{"formula": "C on Si's site near the interface of SiO2 on the polar faces of 4H-SiC", "case": "0.8 Å into the 4H-SiC from interface 1, the Si face, (0001), of 4H-SiC against SiO2", "xc": "r2SCAN", "remark": "one site in one model; shallow levels aren't counted; includes a wider rearrangement of the stack", "q(EF = E_VBM), 4H-SiC [e]": 2, "thermodynamically stable charge state with the Fermi level at the 4H-SiC CBM [e]": -1}